AgPS$_{3}$(010) surface (C2/m) (slab thickness = 13.5 Å) was studied in LAK, where its E$_{vac}$ − E$_{VBM}$ equals 5.67 eV.
Within DFT-r2SCAN, V$_{\mathrm{Sb}}$ (q = 0) (site 2 of 4) in ordered Ga$_{0.4}$Al$_{0.6}$As$_{0.2}$Sb$_{0.8}$ (Cm) (30-atom cell, μ$_{i}$ = μ$_{i}$(pure element)) (remark: doubtful: it includes the strain energy of another functional's geometry) is found to have a ΔE$_{f}$ of 3.34 eV.